Computed values

compound, symmetry, case, functional, remark, result, expt.
tetragonal LuNbO4 (110) surface, I41/amd, film 5.0 angstroms in thickness, HSE06@PBE, -, EA 3.20 eV, -
ilmenite-type MgGeO3, R-3, "(0001) surface, 18.6 Å film", PBEsol, -, E_vac − E_VBM 5.84 eV, -
Sn3S2TeSe3, -, two-dimensional crystal, PBE+D3, doubtful, E_vac − E_VBM 5.92 eV, -
hexagonal GaTe, -, "two-dimensional crystal, number of layers: 4", r2SCAN+D3(BJ), -, E_vac − E_VBM 4.81 eV, GaTe (C2/m): ionisation energy = 4.95 eV